We ran r²SCAN on YRh3Ge2 in Imma and found that its 4d-projected electron count per Y site in the occupied bands is 1.9, its occupied Y 4d band center relative to the Fermi level is -2.76 eV, its 4d-projected electron count per Rh site in the occupied bands is 8.4, its occupied Rh 4d band center relative to the Fermi level is -2.87 eV, its 4s-projected electron count per Ge site in the occupied bands is 1.3 and its occupied Ge 4s band center relative to the Fermi level is -9.83 eV. When Sn4RhSc in I4/mcm, tetragonal is calculated with r²SCAN, the average interband dielectric loss factor ε″ over the 800–2500 nm band is 47. We ran r²SCAN on Nd2OsO5 in I4/m and found that its electron DOS mass m_de is 4.8 m_0, its conduction-band effective DOS at 300 K is 2.6e+20 cm^-3, its energy separation to the next conduction band of the same spin is 0.39 eV, its effective mass of holes is 5.3 m_0, its valence band DOS mass is 7.2 m_0 and its effective density of states in the valence band at 300 K is 4.9e+20 cm^-3. We ran r²SCAN on PdNiMg4La2 in Amm2, orthorhombic and found that its G is 21.9 GPa, its elastic modulus is 58.0 GPa, its Poisson's ratio (μ) is 0.32, its density ρ is 4.86 g cm⁻³, its K is 54.8 GPa and its universal anisotropy index A^U is 2.7.